Simulation summary

Task: estimate the HSE06 result for the point defect Rh_Si in zincblende SiGe (alloy with ordered site occupancy, spin-only moment 1 μ_B at charge state 0, 0 μ_B at charge state -1) (remark: the same atoms are lower as another defect; from an extrapolated curve; such barriers missed their lab check, and real ones can be far lower).
Answer: classical capture barrier from the configuration-coordinate curves (electron capture at charge 0) 0.03 eV

Task: estimate the r2SCAN result for the (As_Si + V_O) complex in low quartz (silicon(IV) oxide) (spin-polarized, total moment 1 μB at charge state +2 and 0 μB at charge state +1, not the lowest-energy structure but a metastable one at charge state +2) (remark: one charge would lose its carrier to a band; from an extrapolated curve; such barriers missed their lab check, and real ones can be far lower).
Answer: classical capture barrier from the configuration-coordinate curves (hole capture at charge +1) 0.49 eV and Marcus capture barrier (hole capture at charge +1) 0.50 eV

Task: estimate the HSE06 result for Se on O's site in monoclinic HfO2 in P21/c (on the O site with 3 Hf neighbours at a mean 2.08 Å, net spin 0 μB at charge +4 and 1 μB at charge +3, in a metastable form at charge +4) (remark: it has rearranged away from the named sites; one charge is never the lowest (negative U); such barriers missed their lab check, and real ones can be far lower).
Answer: classical capture barrier from the configuration-coordinate curves (electron capture at charge +4) 1.79 eV and Marcus capture barrier (electron capture at charge +4) 0.56 eV

Task: estimate the r2SCAN result for the point defect Co_Ge in diamond-cubic germanium in No. 227 (μ_tot(q = 0) = 1 μB, μ_tot(q = -1) = 2 μB) (remark: may be a broken-symmetry spin state; depends on the cell's size; the carrier changes its orbital on the way; from an extrapolated curve; such barriers missed their lab check, and real ones can be far lower).
Answer: classical capture barrier from the configuration-coordinate curves (electron capture at charge 0) 0.54 eV

Q: What does r2SCAN give for the point defect Li_Ga in β-gallium sesquioxide (4-fold O-coordinated Ga site, mean distance 1.84 Å, total magnetic moment 1 μB for q = -1 and 0 μB for q = -2, metastable configuration for q = -2) (remark: such barriers missed their lab check, and real ones can be far lower)?
A: The classical capture barrier from the configuration-coordinate curves (electron capture at charge -1) is 0.41 eV and the Marcus capture barrier (electron capture at charge -1) is 0.72 eV.

Task: estimate the HISS result for a Tc-on-Ga substitution in IGZO (InGaZnO4) in #10 (cation-ordered structure, total magnetic moment 3 μB for q = +1 and 4 μB for q = 0) (remark: such barriers missed their lab check, and real ones can be far lower).
Answer: classical capture barrier from the configuration-coordinate curves (electron capture at charge +1) 0.04 eV, Marcus capture barrier (electron capture at charge +1) 0.04 eV, classical capture barrier from the configuration-coordinate curves (hole capture at charge 0) 0.50 eV and Marcus capture barrier (hole capture at charge 0) 0.38 eV

Q: What does HSE06 give for P on Si's site in HfSiO4 in I41/amd (net spin 0 μB at charge +1 and 1 μB at charge 0) (remark: one charge is never the lowest (negative U); the carrier changes its orbital on the way; such barriers missed their lab check, and real ones can be far lower)?
A: The classical capture barrier from the configuration-coordinate curves (hole capture at charge 0) is 1.86 eV.

Q: What does HSE06 give for Si on Zr's site in monoclinic ZrO2 in P21/c (net spin 1 μB at charge +1 and 0 μB at charge 0, in a metastable form at charge +1) (remark: such barriers missed their lab check, and real ones can be far lower)?
A: The classical capture barrier from the configuration-coordinate curves (electron capture at charge +1) is 1.17 eV.

Task: estimate the HSE06 result for the point defect Ru_Al in α-aluminum(III) oxide (μ_tot(q = 0) = 1 μB, μ_tot(q = -1) = 0 μB) (remark: from an extrapolated curve; such barriers missed their lab check, and real ones can be far lower).
Answer: classical capture barrier from the configuration-coordinate curves (hole capture at charge -1) 2.43 eV

Q: What does r2SCAN give for the (In_Si + V_Si) complex in diamond cubic elemental silicon (μ_tot(q = -1) = 2 μB, μ_tot(q = -2) = 1 μB) (remark: it has rearranged away from the named sites; the spin is unsure; one charge would lose its carrier to a band; such barriers missed their lab check, and real ones can be far lower)?
A: The classical capture barrier from the configuration-coordinate curves (electron capture at charge -1) is 0.21 eV and the Marcus capture barrier (electron capture at charge -1) is 0.22 eV.

Task: estimate the r2SCAN result for the point defect Cu_Si in 4H-carborundum in No. 186 (Si(h) site, total magnetization 2 μ_B (q = -1) and 1 μ_B (q = -2)) (remark: from an extrapolated curve; such barriers missed their lab check, and real ones can be far lower).
Answer: classical capture barrier from the configuration-coordinate curves (electron capture at charge -1) 0.51 eV and classical capture barrier from the configuration-coordinate curves (hole capture at charge -2) 2.07 eV

Task: estimate the DD-r²SCAN result for the point defect Ga_Hf in hafnium zirconate (HfZrO4) in No. 7 (μ_tot(q = 0) = 1 μB, μ_tot(q = -1) = 0 μB) (remark: the same atoms are lower as another defect; the host also self-traps holes; from an extrapolated curve; such barriers missed their lab check, and real ones can be far lower).
Answer: classical capture barrier from the configuration-coordinate curves (hole capture at charge -1) 0.00 eV and Marcus capture barrier (hole capture at charge -1) 0.00 eV

Q: What does HSE06 give for the point defect V_Al in wurtzite aluminium nitride in No. 186 (spin-polarized, total moment 1 μB at charge state -2 and 0 μB at charge state -3, not the lowest-energy structure but a metastable one at charge state -2) (remark: the carrier changes its orbital on the way; from an extrapolated curve; such barriers missed their lab check, and real ones can be far lower)?
A: The classical capture barrier from the configuration-coordinate curves (hole capture at charge -3) is 1.85 eV.

Task: estimate the HSE06 result for the point defect V_Ga in CuAu-I ordered InGaAs2 in No. 115 (μ_tot(q = -2) = 1 μB, μ_tot(q = -3) = 0 μB) (remark: such barriers missed their lab check, and real ones can be far lower).
Answer: classical capture barrier from the configuration-coordinate curves (electron capture at charge -2) 0.02 eV

Task: estimate the r2SCAN result for Tc on Ga's site in wurtzite GaN in P63mc (net spin 2 μB at charge +2 and 1 μB at charge +1) (remark: from an extrapolated curve; such barriers missed their lab check, and real ones can be far lower).
Answer: classical capture barrier from the configuration-coordinate curves (electron capture at charge +2) 0.30 eV

Q: What does HISS give for Pd on Si's site in β-Si3N4 in P63/m (net spin 3 μB at charge -1 and 2 μB at charge -2) (remark: the spin is unsure; from an extrapolated curve; such barriers missed their lab check, and real ones can be far lower)?
A: The classical capture barrier from the configuration-coordinate curves (hole capture at charge -2) is 1.95 eV.